## gaseous MoBr(CO)2⁺, triplet, cation of: bromodicarbonylmolybdenum
PBE0-D3(BJ)//ωB97X-D3(BJ) results
remark: the singlet is spin-contaminated, so the true gap is probably about twice this; a ground state's spin is unsure
singlet–triplet electronic energy gap (ES − ET): 0.26 eV

## gaseous RuH2F2, name: difluorodihydridoruthenium
PBE0-D3(BJ)//ωB97X-D3(BJ) results
remark: the singlet is spin-contaminated, so the true gap is probably about twice this
singlet–triplet electronic energy gap (ES − ET): 0.39 eV